With GGA-PBEsol, we obtain for Al2GaP3 in Cc (+2% strain applied along the [100] axis) a mean electron mass of 0.34 electron masses.

With rev-vdW-DF2, we obtain for ordered PtIn0.75Al0.25 in I4/mmm a density of states within about 0.2 eV of the Fermi level of 0.382 states/eV per atom.

With GGA-PBEsol, we obtain for Al2FeHf2Ir2Mn in P-4m2 a bulk modulus of 211 GPa.

With PET-OMat-S (machine-learned potential), we obtain for Co12La in I4/mmm (remark: without LO-TO splitting) a top optical phonon of 326 cm⁻¹.

Calculations on F6GaNiTl in P312 with GGA-PBEsol yield a mean electron mass of 3.73 electron masses.

With DFT-LDA, we obtain for AgHgNi2Sc4 in R-3m a calculated band gap of 0.0 eV.

With BEEF-vdW, we obtain for Ag3S4TlZr in P-43m an energy of formation of -0.7 eV per atom.

With r²SCAN, we obtain for InPd2 in Pnma a lattice constant a of 5.682 Å, a lattice constant b of 4.210 Å, a lattice constant c of 8.325 Å, a density of 10.93 g/cm³ and a mean distance to the nearest neighbour of 2.736 Å.

With r²SCAN, we obtain for Pb7SSe5Te in R3m a volume of 30 Å³ per atom.

Calculations on Ag2CdSe2SiTe2 in Cm with r²SCAN yield a hole mass (harmonic mean over directions) of 0.489 m_e and an energy relative to the Fmm2 order of -4.349 meV/atom.

With r²SCAN, we obtain for BaO2Zn in P3121 an energy of formation of -2.3 eV per atom.

Calculations on Pt5V3 in Cmmm with GGA-PBEsol yield an energy of formation of -0.5 eV per atom.